Simulation summary

crystal	space group	system	theory	remark	result
the gas-phase reaction Al(EtCp)Cl2 → AlCl2 + EtCp	-	-	rev-vdW-DF2//PBE0-D3(BJ)	not checked against measurements	298 K enthalpy of reaction 302.0 kJ mol⁻¹
NbPSe	Immm, No. 71	r2SCAN structure, axes a < b < c	HSE06 + Boltzmann transport with a constant mean free path	the same calculation in r2SCAN missed its lab check; a component's sign depends on the scattering that is assumed; so anisotropic that a polycrystal's value can lie far from the mean	ordinary R<sub>H</sub> at 295 K (H ∥ a, low-field limit, negative if electron-like) -0.067 ×10⁻¹⁰ m³/C; normal Hall coefficient at 295 K (low field along b, negative for n-type conduction) -11.6 ×10⁻¹⁰ m³/C; low-field ordinary Hall coefficient R<sub>H</sub> at 295 K for B ∥ c -5.08 ×10⁻¹⁰ m³/C; low-field ordinary Hall constant at 295 K, averaged over field directions (positive if hole-like) -5.58 ×10⁻¹⁰ m³/C
Si dangling bond with three Si back-bonds in the near-interface region of Si(001) covered by Si<sub>2</sub>N<sub>2</sub>O	-	1.0 Å into the Si from interface 2, total charge 0, reaction: Si• + HF → Si-F + H	LC-ωPBE	one path at one site in one model; the released atom ends up bonded, not free; an end point may not be fully relaxed; not checked against measurements	reaction energy ΔE<sub>r</sub> (E<sub>FS</sub> − E<sub>IS</sub>) -0.58 eV
tetragonal SrTiO3	I4/mcm	Cu on Ti's site, charge -2, spin 1/2, about C1 symmetry, nucleus: Ti with 6 O at 1.80 to 2.06 Å, 3.86 Å from the atom with the most spin	HSE06	hardly checked against measurements for such a metal; some of the distortion may be the host's own	isotropic part of the ⁴⁷Ti hyperfine tensor -2.99 MHz; dipolar hyperfine constant T for ⁴⁷Ti (A∥ = a<sub>iso</sub> + 2T) -0.34 MHz